DFT results

When an O atom (neighbours Ga at 1.85 Å (which has 4 O), In at 2.11 Å (5 O), In at 2.13 Å (5 O); 2.42 Å from the defect) at an O vacancy (charge +2; the missing O was bonded to 1 In, 1 Ga and 2 Zn; nearest metals Ga at 2.2 Å, In at 2.4 Å, Zn at 2.7 Å, Zn at 2.9 Å and Ga at 3.3 Å) in InGaZnO$_{4}$ (amorphous, quench rate = 270 K/ps) is calculated with HSE06 on r²SCAN geometries (remark: such values missed their lab check; a learned potential made the glass), the ¹⁷O NMR quadrupolar coupling parameter C_Q is 6.75 MHz and the η (EFG) is 0.37.